{"compound": "BaTe (barium telluride)", "system": "(110)-oriented slab, t ≈ 10 Å, outermost Ba atoms replaced with Pb", "method": "r2SCAN+rVV10", "ionisation energy [eV]": 5.5}
{"compound": "K₂ClBr(10-10)", "space_group": "R-3m, no. 166", "system": "3.8 Å thin film", "method": "HSE06@PBE", "ionisation energy [eV]": 6.3}
{"compound": "PbBr₂ (lead bromide)", "space_group": "R-3m, no. 166", "system": "freestanding sheet, 3 ML", "method": "DFT-PBE", "ionisation energy [eV]": 7.1}
{"compound": "Na3Li3Sb2", "space_group": "P3m1", "system": "(11-20) surface, 10.1 Å film", "method": "HSE06@PBE", "ionisation energy [eV]": 3.7}
{"compound": "zinc-blende GaN(110)", "space_group": "F-43m, no. 216", "system": "6.4 Å thin film", "method": "PBEsol+D3", "ionisation energy [eV]": 5.8, "experiment": "GaN (P63mc): ionisation energy = 7.5 eV (p-type; sum of electron affinity and band gap)"}
{"compound": "CsRbAu2Se2", "system": "(010) film, about 11 Å thick (on the ordered crystal's own axes), with K for the outermost Rb", "method": "DFT-PBE", "ionisation energy [eV]": 4.1}
{"compound": "Si(110)", "system": "d_slab = 15.5 Å, hydrogen termination", "method": "DFT (r2SCAN)", "ionisation energy [eV]": 4.8}
{"compound": "Sr₂Ca₂SiGe(100)", "space_group": "Pmn2₁, no. 31", "system": "7.4 Å thin film", "method": "DFT-PBEsol", "ionisation energy [eV]": 3.0}